DFT results

MoSSe, S-site P (P_S) in a sheet, sublattice concentration 1/12
functional: HSE06 hybrid DFT
remark: doubtful: it includes the strain energy of another functional's geometry
ΔE_sub: 1.88 eV

zircon-type ScVO4 in I41/amd, Ga substituting for V, 1 in 8
functional: r2SCAN meta-GGA
lattice constant a: 6.776 angstrom
c-axis length: 6.173 angstrom
average distance from the dopant site to its 4 nearest neighbors: 1.824 angstrom
relative change in volume per atom: 0.780 %

KBiSeTe in R3m, rhombohedral, (11-20) facet, 4.4 Å thick film
functional: HSE06 hybrid DFT
mean distance to the closest neighbouring atom: 2.852 angstrom
film thickness measured between the outermost atomic centers: 2.364 angstrom
minimum nearest-neighbour distance: 2.646 angstrom

Pd2Co2Ni2Ge3 in Amm2, orthorhombic
functional: PBEsol+DMFT
largest local d moment surviving at long times in the paramagnet: 0.707 μ_B
largest instantaneous d-electron local moment: 1.524 μ_B
m*/m_band: 1.745